Calculated properties

At the HSE level, a random alloy of Pb0.933Cd0.067S [Fm-3m] shows a computed E_gap of 1.0 eV. At the HSE level, Se vacancy in MgZnSe2 [P-4m2] shows a charge-state transition level (0/2+) referenced to the VBM of 1.69 eV, a charge-state transition level (0/2+) under the CBM of 1.25 eV, a charge-state transition level (1-/0) referenced to the VBM of 2.88 eV and a charge-state transition level (1-/0) under the CBM of 0.06 eV.